We ran GGA-PBEsol on ordered Mg0.6Cd0.4O (Immm, No. 71) (+3% biaxial strain in the (001) plane, other dimensions held) and found that its average nearest-neighbour interatomic distance is 2.186 Å, its minimum first-shell distance around Cd is 2.291 Å and its distance from cadmium to the furthest atom in its first coordination sphere is 2.422 Å.
We ran PBE+D3(BJ) on molybdenum sulfide selenide (C2/m, No. 12) (+2% biaxial strain in the (100) plane, other dimensions held) and found that its average nearest-neighbour interatomic distance is 2.454 Å, its minimum first-shell distance around Mo is 2.409 Å and its distance from molybdenum to the furthest atom in its first coordination sphere is 2.546 Å.
When Sc2TaAsN4 (P-6m2) (on the lattice of Sc2TaSbN4) is calculated with GGA-PBE, the average nearest-neighbour interatomic distance is 2.269 Å and the average As-site bond length (6 nearest neighbors) is 2.378 Å.
We ran GGA-PBE on GeSi2O6 (C2, No. 5) (+2% uniaxial strain along [001], other dimensions held) and found that its average nearest-neighbour interatomic distance is 1.646 Å, its minimum first-shell distance around Ge is 1.756 Å and its distance from germanium to the furthest atom in its first coordination sphere is 1.758 Å.
We ran GGA-PBEsol on Hf5C5O2 (C2/m, No. 12) (on the lattice of Hf5N5O2) and found that its average nearest-neighbour interatomic distance is 1.916 Å and its d_avg (C site to first-shell neighbours) is 2.118 Å.
When Si15C (Amm2, No. 38) (on the lattice of Ge15C) is calculated with GGA-PBE, the average nearest-neighbour interatomic distance is 2.353 Å and the d_avg (Si site to first-shell neighbours) is 2.449 Å.
When a two-dimensional structure of HfSn3Se8 (+2% biaxial strain in its plane) is calculated with GGA-PBEsol, the average nearest-neighbour interatomic distance is 2.706 Å, the geometric thickness (center to center of the outermost atoms) is 3.161 Å, the minimum first-shell distance around Sn is 2.712 Å and the distance from tin to the furthest atom in its first coordination sphere is 2.777 Å.
We ran GGA-PBE on SnSi3 (Fmm2) (on the lattice of GeSi3) and found that its average nearest-neighbour interatomic distance is 2.343 Å and its average Sn-site bond length (4 nearest neighbors) is 2.508 Å.
We ran GGA-PBE on SiGe3O8 (Immm) (-3% biaxial strain in the (001) plane, other dimensions held) and found that its average nearest-neighbour interatomic distance is 1.804 Å, its minimum first-shell distance around O is 1.776 Å and its distance from oxygen to the furthest atom in its first coordination sphere is 1.944 Å.
When Mo3ReS8 (P-6m2, No. 187) (-4.5% uniaxial strain along [1-100], other dimensions held) is calculated with PBE+D3(BJ), the average nearest-neighbour interatomic distance is 2.370 Å, the minimum first-shell distance around S is 2.364 Å and the distance from sulfur to the furthest atom in its first coordination sphere is 2.408 Å.
When ZrSn3O8 (P-4m2) (on the lattice of ZrTi3O8) is calculated with GGA-PBE, the average nearest-neighbour interatomic distance is 1.977 Å and the average Sn-site bond length (6 nearest neighbors) is 1.999 Å.
We ran r2SCAN meta-GGA on sodium bromide (Fm-3m, No. 225) (on the lattice of AgBr) and found that its average nearest-neighbour interatomic distance is 2.892 Å and its average Na-site bond length (6 nearest neighbors) is 2.892 Å.
When a sheet of ScSbSe2Te (+1% biaxial strain in its plane) is calculated with DFT-LDA, the average nearest-neighbour interatomic distance is 2.771 Å, the geometric thickness (center to center of the outermost atoms) is 6.596 Å, the minimum first-shell distance around Sc is 2.783 Å and the distance from scandium to the furthest atom in its first coordination sphere is 2.802 Å.
We ran PBE+D3(BJ) on ordered NbW0.5Mo0.5S4 (Cm, No. 8) (-3.6% biaxial strain in the (100) plane, other dimensions held) and found that its average nearest-neighbour interatomic distance is 2.397 Å, its minimum first-shell distance around Mo is 2.389 Å and its distance from molybdenum to the furthest atom in its first coordination sphere is 2.393 Å.
We ran GGA-PBE on ordered Mg0.75Zn0.25O (Pm-3m, No. 221) (+1.6% biaxial strain in the (001) plane, other dimensions held) and found that its average nearest-neighbour interatomic distance is 2.136 Å, its minimum first-shell distance around O is 2.136 Å and its distance from oxygen to the furthest atom in its first coordination sphere is 2.171 Å.
When K2Se (P63/mmc) (on the lattice of K2S) is calculated with DFT-LDA, the average nearest-neighbour interatomic distance is 3.103 Å and the average Se-site bond length (3 nearest neighbors) is 2.959 Å.
We ran r2SCAN meta-GGA on 8H-zinc sulfide (P63mc, No. 186) (+1.6% biaxial strain in the (0001) plane, other dimensions held) and found that its average nearest-neighbour interatomic distance is 2.350 Å, its minimum first-shell distance around Zn is 2.349 Å and its distance from zinc to the furthest atom in its first coordination sphere is 2.362 Å.
We ran r2SCAN meta-GGA on a two-dimensional structure of ordered ReS1.5Se0.5 (on the lattice of W2S3Se) and found that its average nearest-neighbour interatomic distance is 2.414 Å, its geometric thickness (center to center of the outermost atoms) is 3.595 Å and its average Re-site bond length (6 nearest neighbors) is 2.450 Å.
When Cd3InAlO6 (R3m, No. 160) (on the lattice of Zn3InAlO6) is calculated with GGA-PBEsol, the average nearest-neighbour interatomic distance is 1.937 Å and the average Cd-site bond length (4 nearest neighbors) is 2.034 Å.
We ran GGA-PBE on Zr2HfC3 (I4/mmm, No. 139) (on the lattice of Zr2TaC3) and found that its average nearest-neighbour interatomic distance is 2.300 Å and its average Hf-site bond length (6 nearest neighbors) is 2.308 Å.
We ran r2SCAN meta-GGA on a two-dimensional structure of TaWMoS6 (+2.4% biaxial strain in its plane) and found that its average nearest-neighbour interatomic distance is 2.432 Å, its geometric thickness (center to center of the outermost atoms) is 3.058 Å, its minimum first-shell distance around Ta is 2.460 Å and its distance from tantalum to the furthest atom in its first coordination sphere is 2.501 Å.
We ran DFT-LDA on ScFeGe (P-62m) (on the lattice of ScRuGe) and found that its average nearest-neighbour interatomic distance is 2.555 Å and its average Fe-site bond length (12 nearest neighbors) is 2.800 Å.
We ran GGA-PBEsol on MgZn2O3 (Cmc21, No. 36) (+3% biaxial strain in the (001) plane, other dimensions held) and found that its average nearest-neighbour interatomic distance is 2.013 Å, its minimum first-shell distance around Zn is 2.010 Å and its distance from zinc to the furthest atom in its first coordination sphere is 2.023 Å.
We ran PBE+D3(BJ) on ordered In0.5Ga0.5Se0.75Te0.25 (P3m1, No. 156) (+1.5% biaxial strain in the (0001) plane, other dimensions held) and found that its average nearest-neighbour interatomic distance is 2.620 Å, its minimum first-shell distance around Te is 2.799 Å and its distance from tellurium to the furthest atom in its first coordination sphere is 2.799 Å.
When InAl2N3 (P63mc, No. 186) (+1.12% shear strain between [1-100] and [0001]) is calculated with GGA-PBEsol, the average nearest-neighbour interatomic distance is 1.923 Å, the minimum first-shell distance around N is 1.870 Å and the distance from nitrogen to the furthest atom in its first coordination sphere is 2.183 Å.
When NbSb2O6 (Pbca, No. 61) (on the lattice of NbBi2O6) is calculated with GGA-PBEsol, the average nearest-neighbour interatomic distance is 2.018 Å and the average Sb-site bond length (7 nearest neighbors) is 2.373 Å.
When Fe7Co4Ni3 (Pm, No. 6) (+0.75% shear strain between [001] and [010]) is calculated with GGA-PBEsol, the average nearest-neighbour interatomic distance is 2.456 Å, the minimum first-shell distance around Ni is 2.458 Å and the distance from nickel to the furthest atom in its first coordination sphere is 2.513 Å.
We ran DFT-LDA on WRu3N4 (P-3m1) (on the lattice of WMo3N4) and found that its average nearest-neighbour interatomic distance is 2.103 Å and its average Ru-site bond length (6 nearest neighbors) is 2.170 Å.
We ran GGA-PBE on ordered Cd0.5Zn0.5GeO3 (R3, No. 146) (on the lattice of CdZnSn2O6) and found that its average nearest-neighbour interatomic distance is 2.001 Å and its average Ge-site bond length (6 nearest neighbors) is 2.012 Å.
When bismuth vanadate (Cmmm, No. 65) (on the lattice of InVO4) is calculated with GGA-PBEsol, the average nearest-neighbour interatomic distance is 1.877 Å and the average Bi-site bond length (6 nearest neighbors) is 2.170 Å.
We ran GGA-PBEsol on Pd3AuCu4 (Pmm2, No. 25) (-3% uniaxial strain along [001], other dimensions held) and found that its average nearest-neighbour interatomic distance is 2.518 Å, its minimum first-shell distance around Cu is 2.493 Å and its distance from copper to the furthest atom in its first coordination sphere is 2.709 Å.
When Ba2TiSnO6 (Pmm2, No. 25) (+1.5% uniaxial strain along [001], other dimensions held) is calculated with GGA-PBE, the average nearest-neighbour interatomic distance is 2.157 Å, the minimum first-shell distance around O is 1.815 Å and the distance from oxygen to the furthest atom in its first coordination sphere is 2.131 Å.